1. Cl-passivated Si(111), reaction AsH3(g) + Cl* → AsH2* + HCl(g) (exchange with a surface group; the two bonds swap partners) at a surface Si atom, 1.15 nm² cell: r²SCAN+rVV10 ZPVE correction to ΔE‡ referenced to the adsorbed reactants -0.01 eV, ZPE(TS) − ZPE(separated reactants) 0.01 eV, ZPE contribution to the adsorption energy of the intact reactant 0.02 eV, zero-point energy correction to the reaction energy (separated reactants to separated products) -0.01 eV